First-principles data

Pb7CdTe8 (Pmmm); PET-OMAD-S (machine-learned potential); softest optical mode frequency at q = 0 (negative if unstable): -34.63 1/cm
GeTe2 (germanium ditelluride) (Fdd2), +3% equibiaxial strain in (001); r2SCAN; softest optical mode frequency at q = 0 (negative if unstable): 10.51 1/cm
SiHF3 (trifluorosilane) (Cmc2_1), 1.5 GPa; HSE06+D3; softest optical mode frequency at q = 0 (negative if unstable): 48.26 1/cm
cubic CaHfF6; r2SCAN; softest optical mode frequency at q = 0 (negative if unstable): 18.50 1/cm; average high-frequency dielectric constant: 1.875; directionally averaged long-wavelength refractive index: 1.369; birefringence Δn (ne − no): 0.000
Ti2TaZn (P4/mmm); r2SCAN; softest optical mode frequency at q = 0 (negative if unstable): 130.7 1/cm
In3Al2P2Sb3 (R3m); r2SCAN; softest optical mode frequency at q = 0 (negative if unstable): 27.96 1/cm
LaSc2Br3At6 (Cm); r2SCAN+D3(BJ); softest optical mode frequency at q = 0 (negative if unstable): 20.22 1/cm
Cu2SiO3 (Cmc2_1), -0.8% equibiaxial strain in (100); r2SCAN+D3(BJ); softest optical mode frequency at q = 0 (negative if unstable): 54.98 1/cm
Pb2Sn2Se2STe (Cm), +2% equibiaxial strain in (001); PET-OMat-S (machine-learned potential); softest optical mode frequency at q = 0 (negative if unstable): -38.32 1/cm
Cs3SO4Cl (P-43m); PBEsol; softest optical mode frequency at q = 0 (negative if unstable): -26.16 1/cm; average high-frequency dielectric constant: 2.413; directionally averaged long-wavelength refractive index: 1.553; birefringence Δn (ne − no): 0.000
LiNbO3-type magnesium titanium trioxide, +1% equibiaxial strain in (10-10); r2SCAN; softest optical mode frequency at q = 0 (negative if unstable): 245.3 1/cm; average high-frequency dielectric constant: 4.655; directionally averaged long-wavelength refractive index: 2.158; vs lab value: unstrained MgTiO3 (geikielite (hexagonal), R-3): refractive index = 2.19 (mean index)
InGa2Al2As5 (I-4m2), -1.5% uniaxial strain along [110]; SevenNet-0 (machine-learned potential); softest optical mode frequency at q = 0 (negative if unstable): 49.20 1/cm
MoPt2-type VNi2, +0.8% equibiaxial strain in (010); r2SCAN; softest optical mode frequency at q = 0 (negative if unstable): 192.4 1/cm
SnBi4S7 (P-3m1), +2.4% uniaxial strain along [11-20], other dimensions held; r2SCAN+rVV10; softest optical mode frequency at q = 0 (negative if unstable): 12.12 1/cm
In3AlAs4 (R3m); PET-OMat-S+D3(BJ) (machine-learned potential); softest optical mode frequency at q = 0 (negative if unstable): 34.40 1/cm
TaPt (P4/nmm); HSE06; softest optical mode frequency at q = 0 (negative if unstable): 118.2 1/cm
NbCd2Ag (P4/mmm); HSE06; softest optical mode frequency at q = 0 (negative if unstable): 83.01 1/cm
In5ScN6 (P31m); GFN1-xTB (tight binding); softest optical mode frequency at q = 0 (negative if unstable): 72.11 1/cm
In5As4Sb (I-4m2), uniaxial strain ∥ [001]: +0.8%; PET-OMAD-S+D3(BJ) (machine-learned potential); softest optical mode frequency at q = 0 (negative if unstable): 34.40 1/cm
Sc2AsBi (P63/mmc), at 1.5 GPa; HSE06; softest optical mode frequency at q = 0 (negative if unstable): 61.70 1/cm
SrCa3O4 (Pm-3m), biaxially strained by +3% in the (001) plane, cell otherwise fixed; PBEsol+D3(BJ); softest optical mode frequency at q = 0 (negative if unstable): 131.7 1/cm; average high-frequency dielectric constant: 3.856; directionally averaged long-wavelength refractive index: 1.964; birefringence Δn (ne − no): 0.006
Li2GaBSe4 (I-4), keeping the Li2GaBS4 lattice; r2SCAN; softest optical mode frequency at q = 0 (negative if unstable): 71.67 1/cm; average high-frequency dielectric constant: 5.851; directionally averaged long-wavelength refractive index: 2.419; birefringence Δn (ne − no): 0.022
SnGe (P-3m1), at 4 GPa; GFN1-xTB (tight binding); softest optical mode frequency at q = 0 (negative if unstable): -29.11 1/cm
trigonal Se (P3121), -1.5% biaxial strain in the (10-10) plane; HSE06+D3; softest optical mode frequency at q = 0 (negative if unstable): 87.85 1/cm
TiVRu2N2 (Imm2); PET-OMAD-S (machine-learned potential); softest optical mode frequency at q = 0 (negative if unstable): 85.91 1/cm
CaBiO2I (I4mm); HSE06; softest optical mode frequency at q = 0 (negative if unstable): 45.74 1/cm
Li2InAlSeS3 (P1), +1.6% equibiaxial strain in (001); PET-MAD-S 1.6 (machine-learned potential); softest optical mode frequency at q = 0 (negative if unstable): 92.07 1/cm
wolframite-type zinc molybdenum oxide, uniaxial strain ∥ [001]: -1.5%; r2SCAN; softest optical mode frequency at q = 0 (negative if unstable): 91.28 1/cm
CdPbF6 (R-3), +1.5% equibiaxial strain in (0001); HSE06 (remark: doubtful: it relaxed to a cell whose proportions differ from the given one's by over 8%); softest optical mode frequency at q = 0 (negative if unstable): 61.36 1/cm
wurtzite CdS (P63mc), -2.25% uniaxial strain along [1-100]; HISS+SOC; softest optical mode frequency at q = 0 (negative if unstable): 45.93 1/cm
NiInSn (I4/mmm), keeping the NiAuSn lattice; PBEsol; softest optical mode frequency at q = 0 (negative if unstable): 76.72 1/cm
SrCdSi (P6_3/mmc), keeping the SrAgSi lattice; PBEsol; softest optical mode frequency at q = 0 (negative if unstable): 71.13 1/cm; phonon-induced electrical resistivity parallel to the basal plane at 300 K: 65.78 μΩ cm; λ: 0.633